LDA predicts that the (110) Sc5Co2 surface in C2/c (10.8 Å film) has a work function of 3.2 eV.
HSEsol predicts that a sheet of InCrS3 has an ionization potential of 6.9 eV.
r²SCAN predicts that the neutral F interstitial in SrCoAsO6 in P312 (27-atom cell, from the pure elements) has a formation energy of -1.5 eV.
PET-OMat-S (machine-learned potential) gives Sn-site Zn in 1T-stannic selenide (1 in 9) (remark: doubtful: it includes the strain energy of another functional's geometry) a substitution energy of 1.4 eV.
PET-MAD-S 1.6 (machine-learned potential) gives the (001) surface of V2Rh3 in Immm (20.6 Å film) a surface energy of 2.2 J/m².
GGA-PBEsol predicts that the (100) MgPb4S4Se surface in Imm2 (4.1 Å film) has a surface energy of 0.3 J/m².
r2SCAN+D3(BJ) predicts that a neutral O monovacancy (6-fold site) in Ba2Sc2O5 in Ima2 (36-atom cell, from the pure elements) has a formation energy of 6.7 eV.
LDA gives Sr3CaZn2 in P4mm (remark: doubtful: it includes the strain energy of another functional's geometry) a formation energy of 0.0 eV per atom.
PET-OMat-S (machine-learned potential) predicts that BaLaNiRuO6 in I-4 has a volume of 13 Å³ per atom.
r2SCAN+rVV10 gives a neutral Si monovacancy in melilite-type Sr2MnSi2O7 (48-atom cell, from the pure elements) (remark: doubtful: it includes the strain energy of another functional's geometry) a formation energy of 10.0 eV.
GGA-PBEsol gives a neutral W-on-Mo antisite (site 1 of 2) in a sheet of W3Mo2S10 (30-atom cell) an ionization potential of 5.8 eV.
MACE-MPA-0 (machine-learned potential) gives a neutral Pd monovacancy (site 1 of 3) in Fe2Pd5Au in Pbam (32-atom cell, from the pure elements) a formation energy of 1.4 eV.
HISS predicts that the (10-10) MnSn surface in P6/mmm (7.7 Å film) has a calculated band gap of 0.0 eV.
GGA-PBEsol predicts that the (100) Ti2W2CN surface in I-4m2 (6.3 Å film) (remark: doubtful: this method may have relaxed the cell to another structure than the given one) has a density of states within about 0.2 eV of the Fermi level of 0.816 states/eV per atom.
HSE predicts that As substituting for O (4-fold site) in CaTiO3 in Imma (1 in 24) has a lattice constant a of 5.537 Å, a lattice constant b of 7.693 Å, a lattice constant c of 5.518 Å, a mean distance from the doped site to its 2 nearest neighbours of 2.352 Å and a change in volume per atom of 5.640 %.
r²SCAN gives a neutral Sc interstitial in ScMnAsO in P4/nmm (32-atom cell) (remark: doubtful) a net spin moment of the cell of 28.77 μB.